Y2SiSe (I41/amd); MACE-MPA-0 (machine-learned potential); Hill shear modulus 44.16 GPa; polycrystalline Young's modulus (Hill) 108.5 GPa; C11 174.4 GPa; C12 17.99 GPa; C13 18.08 GPa; C33 145.2 GPa
monoclinic Al₂NiS₄ (No. 12), using the NiGa₂S₄ cell parameters; PBEsol+U+SOC; magnetic moment 0.00 μB per atom
monoclinic ordered K₀.₅Rb₀.₅TlO (No. 8), -0.8% biaxial strain parallel to (010); TPSSh; calculated band gap 1.85 eV
orthorhombic Sc₂SSe₂ (No. 71), +3% biaxial strain parallel to (001); PBEsol; calculated band gap 0.43 eV
Pb4ZnS3Se2 (R3m), on the lattice of Pb4CdS3Se2; HSE03+SOC; calculated direct band gap 1.009 eV
orthorhombic ordered Hf₀.₅Zr₀.₅PS (No. 44), using the HfZrAs₂S₂ cell parameters; HSE06; D(E) averaged from about 0.2 eV below to about 0.2 eV above EF 0.106 states/eV per atom
Y2Sc3In2N7 (R3m), -4.5% biaxial strain in the (0001) plane, other dimensions held; r²SCAN+D3(BJ); E(ε) − E(0) 86.52 meV atom⁻¹; avg. in-plane stress (+ = tension) -27.14 GPa
Mg5ZnTe6 (P31m); PET-OMat-S+D3(BJ) (machine-learned potential); Hill shear modulus 12.05 GPa; polycrystalline Young's modulus (Hill) 32.82 GPa; highest zone-center phonon frequency of the computed cell 267.6 cm^-1; mixing enthalpy with respect to P63mc ZnTe and P63mc MgTe 7.448 meV atom⁻¹; ν_VRH 0.362; longitudinal acoustic velocity (polycrystalline average) 3.688 km/s
cubic RbPN₂ (No. 227); HSE06; calculated direct band gap 4.424 eV
orthorhombic NiPtMoW (No. 47); PET-OMat-S (machine-learned potential); B0 252 GPa
orthorhombic ScCsTe₂ (No. 40); PBEsol; mean atomic volume 47.5 Å3/atom
rhombohedral RhAgTe₂ (No. 166); PBEsol; D(E) averaged from about 0.2 eV below to about 0.2 eV above EF 0.235 states/eV per atom; mean magnitude of the group velocity on the Fermi surface 3.459 10⁵ m/s; Hill shear modulus 13.33 GPa; polycrystalline Young's modulus (Hill) 37.56 GPa; C11 80.76 GPa; C12 46.68 GPa
monoclinic Nb₃TeSe₈ (No. 12); LDA (remark: doubtful: it includes the strain energy of another functional's geometry); ΔEf -0.56 eV per atom
tetragonal NbPbNO₂ (No. 108); r2SCAN; mean atomic volume 14.1 Å3/atom
trigonal Ru₃WN₄ (No. 156); PET-OMat-S (machine-learned potential); B0 298 GPa
orthorhombic Mo₅Ta₃ (No. 65); HSE06; ΔEf -0.18 eV per atom
rhombohedral TaScC₂ (No. 166); r2SCAN; D(E) averaged from about 0.2 eV below to about 0.2 eV above EF 0.125 states/eV per atom; direction-averaged Drude plasma frequency 3.718 eV; ab-plane unscreened plasma frequency 3.772 eV; bare c-axis plasma frequency ωp,c 3.607 eV; directionally averaged resistivity–mean free path product 25.78 10⁻¹⁶ Ω m²; (ρλ)_ab 25.25 10⁻¹⁶ Ω m²
hexagonal AuScO₂ (No. 194), +0.5% biaxial strain parallel to (0001); AM05; hole effective mass (harmonic mean over directions) 0.650 m₀
Ru3Rh2Al5 (P2/m); PBEsol; D(E) averaged from about 0.2 eV below to about 0.2 eV above EF 0.554 states/eV per atom; Hill shear modulus 119.8 GPa; polycrystalline Young's modulus (Hill) 303.6 GPa; ν_VRH 0.267; longitudinal acoustic velocity (polycrystalline average) 6.806 km/s; S-wave velocity of the polycrystalline material 3.836 km/s
orthorhombic Al₄PNSb₂ (No. 38); HSE06; min. optical phonon freq. at Γ (imag. as negative) 51.08 cm^-1
tetragonal AuRb₂H₅ (No. 107), +3.6% biaxial strain parallel to (001); HISS+SOC; calculated band gap 2.94 eV
tetragonal Lu₄N₃ (No. 139), using the Y₄N₃ cell parameters; PBEsol; D(E) averaged from about 0.2 eV below to about 0.2 eV above EF 0.309 states/eV per atom
tetragonal ordered Hf₀.₅Ti₀.₅SiO₄ (No. 119); PET-OMAD-S (machine-learned potential); mean atomic volume 10.2 Å3/atom
cubic PtIrMo₆ (No. 200); HSE06 (remark: doubtful: it includes the strain energy of another functional's geometry); ΔEf -0.05 eV per atom